| Formula | Symmetry | Case | Method | Remark | Result |
|---|---|---|---|---|---|
| orthorhombic ZrSi2 | #63 | freestanding 0.55-nm-thick (001)-oriented thin film, 3 atomic layers, 300 K, current along [1-10] | PBEsol on rescaled r2SCAN geometries | not checked against measurements | ballistic conductance per unit width for a Fermi level shift of -0.2 eV 3.67 G₀/nm; ballistic conductance per unit width for a Fermi level shift of -0.1 eV 3.68 G₀/nm; ballistic conductance per unit width for a Fermi level shift of +0.1 eV 3.51 G₀/nm; ballistic conductance per unit width for a Fermi level shift of +0.2 eV 2.88 G₀/nm |
| trigonal Al3Cu2 | #164 | freestanding 0.41-nm-thick (11-20)-oriented thin film, 2 atomic layers, 300 K, current along [0001] | PBEsol on rescaled r2SCAN geometries | not checked against measurements | Sharvin conductance per unit width 3.76 G₀/nm; area-normalized ballistic conductance 0.711 ×10¹⁵ S/m²; ballistic G/A as a fraction of the bulk value 1.24; σ/σ_bulk in the constant relaxation time approximation with τ = τ_bulk 1.19 |